Simulation summary

* an interstitial O2 molecule in amorphous InGaZnO4 (cooled at 3 K/ps), charge 0, as a triplet O2 molecule, with O bonded to no metal, and O bonded to no metal: DFT (r2SCAN) (remark: a learned potential made the glass) bond distance R_O–O 1.213 Å, highest harmonic LVM wavenumber of the defect in a rigid host 1522 cm⁻¹, average Bader charge of those O atoms -0.07 e